{"compound": "near-interface V_Si at SiO₂/4H-SiC(112̄0)", "system": "6.8 Å into the 4H-SiC from interface 1, at a site bonded to 4 C", "method": "HSE06", "remark": "one site in one model; the defect moves or rebonds away from this site; this method missed its lab check", "Fermi contact term of the C1̄3 hyperfine interaction on the highest-spin-density atom, charge state 0 [MHz]": 63.2}